r2SCAN run on Mg₂Ni₃Al (No. 194) finished: interband ε2 (3 eV) = 10, interband ε2 (5 eV) = 6.3
r²SCAN+U run on Sr₇Mn₄O₁₃ (No. 14) finished: nearest neighbours (Mn–O) = 1.85 Å, nearest neighbours (Sr–O) = 2.41 Å
HSE06 run on C₁₂H₁₀Cl₃NO₃S (No. 11) finished: calculated band gap = 4.8 eV
r2SCAN run on TiFeNi14 (P4/mmm) finished: net moment = 0.7 μB/atom